Computed values

At the r²SCAN level, a Zn atom (bonded to 4 O; 3.45 Å from the defect) at an O vacancy holding two H (charge 0; as two H on metals; the missing O was bonded to 3 In and 1 Zn; nearest metals Zn at 2.3 Å, In at 2.3 Å, In at 2.4 Å, In at 2.5 Å and In at 3.0 Å) in amorphous mixed oxide of indium, gallium and zinc in the atomic proportions 1:3:6 (remark: not checked against measurements; a learned potential made the glass; with the core hole its sign may differ) shows an initial-state Zn 1s binding energy relative to the average for zinc in the defect-free film of 0.17 eV and a Zn 1s binding energy shift without final-state effects, relative to the same atom in the absence of the defect of -0.07 eV. According to r²SCAN, a Zn atom (bonded to 4 O; 2.15 Å from the defect) at an O vacancy holding one H (charge -1; as H on metal; the missing O was bonded to 4 Zn; nearest metals Zn at 1.8 Å, Zn at 1.9 Å, Zn at 2.1 Å, Zn at 2.1 Å and Ga at 3.5 Å) in amorphous In-Ga-Zn oxide (In:Ga:Zn = 5:1:6) (remark: not checked against measurements; a learned potential made the glass; it may ionize in a larger cell; metals trap two of the electrons, and in HSE06 such forms are almost never as stable as charge +1; without the cell's charged background, about 0.2 eV higher per unit of positive charge; with the core hole its sign may differ) has an initial-state Zn 1s binding energy relative to the average for zinc in the defect-free film of 0.15 eV and a Zn 1s binding energy shift without final-state effects, relative to the same atom in the absence of the defect of 0.45 eV. According to r²SCAN, a Zn atom (bonded to 4 O; 3.67 Å from the defect) at an O vacancy holding one H (charge -1; as H on metal; the missing O was bonded to 2 In and 2 Zn; nearest metals Zn at 1.8 Å, Zn at 2.0 Å, In at 2.3 Å, In at 2.7 Å and Zn at 3.4 Å) in indium zinc oxide (amorphous, 1 In per 5 Zn) (remark: not checked against measurements; a learned potential made the glass; it may ionize in a larger cell; metals trap two of the electrons, and in HSE06 such forms are almost never as stable as charge +1; without the cell's charged background, about 0.2 eV higher per unit of positive charge; with the core hole its sign may differ) has an initial-state Zn 1s binding energy relative to the average for zinc in the defect-free film of 0.07 eV and a Zn 1s binding energy shift without final-state effects, relative to the same atom in the absence of the defect of -0.11 eV. At the r²SCAN level, a Zn atom (bonded to 4 O; 3.93 Å from the defect) at interstitial H (charge -1; as a hydroxyl; nearest metals Zn at 2.5 Å, In at 2.6 Å, In at 2.8 Å, Zn at 2.8 Å and In at 3.5 Å) in amorphous In-Zn oxide (In:Zn = 1:1) (remark: not checked against measurements; a learned potential made the glass; it may ionize in a larger cell; metals trap two of the electrons, and in HSE06 such forms are almost never as stable as charge +1; includes a lasting rearrangement of the glass; without the cell's charged background, about 0.2 eV higher per unit of positive charge; with the core hole its sign may differ) shows an initial-state Zn 1s binding energy relative to the average for zinc in the defect-free film of 0.10 eV and a Zn 1s binding energy shift without final-state effects, relative to the same atom in the absence of the defect of 0.34 eV.